Computed values

Within r2SCAN meta-GGA, YThC2N (space group Cm) is found to have a formation energy from the elements of -0.91 eV per atom.
Within r²SCANh, KNa2BP2 (space group I4/mmm) is found to have a formation energy from the elements of -0.48 eV per atom.
Bi4Au2O9 (space group P-421c) was studied in r²SCAN+rVV10, where its formation energy from the elements equals -1.00 eV per atom.
LiAlS2 (space group P3m1) was studied in r2SCAN meta-GGA, where its formation energy from the elements equals -1.37 eV per atom.
BaPtH4 (space group P21/c) was studied in r²SCAN+rVV10, where its formation energy from the elements equals -0.64 eV per atom.
Within r²SCAN+rVV10, Ga2Te5 (space group I4/m) is found to have a formation energy from the elements of -0.29 eV per atom.
Cs2AgGaF6 (space group P63mc) was studied in r²SCAN+rVV10, where its formation energy from the elements equals -2.74 eV per atom.
Within r²SCAN+rVV10, LaHgI5 (space group Pm) is found to have a formation energy from the elements of -1.11 eV per atom.
Ca2AcPd (space group Pnma) was studied in r2SCAN meta-GGA, where its formation energy from the elements equals -0.41 eV per atom.
Within r²SCAN+rVV10, BaZnH (space group P4/nmm) is found to have a formation energy from the elements of -0.23 eV per atom.
Within r2SCAN meta-GGA, YNb3S6 (space group Cm) is found to have a formation energy from the elements of -1.65 eV per atom.
Lu3Cu4Si4 (space group Immm) was studied in r²SCAN+rVV10, where its formation energy from the elements equals -0.68 eV per atom.
Within rev-vdW-DF2, Li2CdF4 (space group C2/m) is found to have a formation energy from the elements of -2.69 eV per atom.
SnSbTe (space group P3m1) was studied in GGA-PBEsol, where its formation energy from the elements equals -0.17 eV per atom.
Within DFT-LDA, AgSnSb3Te3 (space group R3m) is found to have a formation energy from the elements of -0.07 eV per atom.
Within r²SCAN+rVV10, Rb2(N3)I (space group I4/mmm) is found to have a formation energy from the elements of -0.74 eV per atom.